Simulation summary

formula	symmetry	theory	result
La2Pd3Ga2	Cmcm, no. 63	r2SCAN	unscreened plasma energy of free electrons 2.91 eV; least unscreened plasma energy over polarisations 2.42 eV; lowest plasmon 12.55 eV; plasmonic quality −ε1/ε2 at 633 nm 0.14; sunlight absorbed by an opaque piece 43 %; daylight through a 10 nm film 30 %
YScSeS	R3m, no. 160	r2SCAN	states at the Fermi level per eV per atom of its element (Y 4d) 0.21; states at the Fermi level per eV per atom of its element (Sc 3d) 0.26; states at the Fermi level per eV per atom of its element (Se 4p) 0.016; states at the Fermi level per eV per atom of its element (S 3p) 0.014
lithium zinc silicate	P2_1/c, no. 14	r2SCAN	nearest neighbours (Si–O) 1.63 Å; nearest neighbours (Li–O) 1.93 Å; nearest neighbours (Zn–O) 1.94 Å
La8Ag2C	C2/m	r2SCAN	volume 31.8 Å³/atom
Nb2O(PO4)2	Cmce, no. 64	r2SCAN	bulk modulus 166 GPa
CsLiTiS3	Cmcm, no. 63	r2SCAN	electrons per atom (filled shells, Cs 5p) 6.0; band centre from the valence band top (filled shells, Cs 5p) -7.35 eV; electrons per atom (filled shells, Ti 3d) 2.6; electrons per atom (filled shells, S 3p) 4.9; band centre from the valence band top (filled shells, S 3p) -1.81 eV
Rb3NaNp3S8	R-3m	r2SCAN+rVV10	field gradient Vzz (Rb) -5.25 ×10²¹ V/m²; field gradient's asymmetry (Rb) 0.70; quadrupole coupling size (Rb) 16.9 MHz; highest NQR line (Rb) 9.13 MHz; field gradient Vzz (Na) 0.41 ×10²¹ V/m²; field gradient's asymmetry (Na) 0.09
Ni6Sb	R-3m	r2SCAN	interband ε2 (3 eV) 9.2; interband ε2 (5 eV) 7.3